First-principles data

With PET-MAD-S 1.6 (machine-learned potential), we obtain for Cd substituting for Zn (next to 12 Ni, 1 Zn and 3 Zr) in ZrNi8Zn3 (space group P3m1) (1 in 9) a substitution energy of 0.30 eV.

Calculations on Bi4Y3InO12 (space group P1) with DFT (PBEsol) yield an onset of strong absorption (10 per μm) of 3.255 eV, a reflectance at 589 nm of 20.35 %, a refractive index at 589 nm of 2.644, an extinction coefficient at 589 nm of 0.000, a refractive index at 193 nm of 2.122 and an extinction coefficient at 193 nm of 1.584.

With DFT-LDA, we obtain for a Sc atom occupying a Mo lattice site (ScMo) (6-fold site) in B₂Mo₃ (space group P4/mbm) (1 in 18) a density of states within about 0.4 eV of the Fermi level of 0.497 states/eV per atom.

With rev-vdW-DF2, we obtain for Hf₄SSeTe₆ (space group P3m1) a bulk modulus of 26 GPa.

With DFT (PBEsol), we obtain for Zn substituting for Pt in Mg4IrPtAl2 (space group P-6m2) (1 in 4) (remark: doubtful) a density of states within about 0.4 eV of the Fermi level of 0.339 states/eV per atom.

Calculations on the BaO₃Sn(11-20) surface (space group R-3) (5.7 Å film) with r2SCAN meta-GGA yield an electron affinity of 2.60 eV. Measurements on BaO3Sn (Pm-3m) find an electron affinity of 3.91 eV.

Calculations on Pt₂Rh (space group I4₁/amd) with HISS yield a density of states within about 0.4 eV of the Fermi level of 1.124 states/eV per atom.

Calculations on the C₂HfN₂Nb₃(010) surface (space group Cm) (4.6 Å film) with r2SCAN+SOC yield a work function of 3.88 eV.

With r2SCAN meta-GGA, we obtain for CuHf₄P (space group P4/mcc) a lattice constant a of 6.430 Å, a lattice constant c of 5.243 Å, a density of 12.38 g/cm³, a mean distance to the nearest neighbour of 2.700 Å and a shortest distance between two atoms of 2.622 Å.

With HSE06 hybrid DFT, we obtain for the (010) surface of La3Pt2NiZnSn2 (space group Amm2) (6.5 Å film) a density of states within about 0.2 eV of the Fermi level of 0.448 states/eV per atom.

Calculations on an atomically thin sheet of ordered Sn₀.₅Ge₀.₅Se (space group P2₁/m) (1 layer) with r2SCAN+rVV10 yield a cleavage energy of 0.49 J/m².

With r2SCAN meta-GGA, we obtain for the C₂HfIn₂V₃(11-20) surface (space group P3m1) (4.6 Å film) a calculated band gap of 0.00 eV.